Simulation summary

CdSn5Sb2 [I-42m]
functional: r²SCAN+rVV10
bulk modulus B_0: 42 GPa

sodium molybdenum oxide Na4MoO4 [Cmcm]
functional: r2SCAN
bulk modulus B_0: 60 GPa

iron indium aluminum oxide FeIn2AlO6 [Pmmn]
functional: r²SCAN+U
bulk modulus B_0: 197 GPa

CaMg4Te5 [C2/m]
functional: r²SCAN+rVV10
bulk modulus B_0: 49 GPa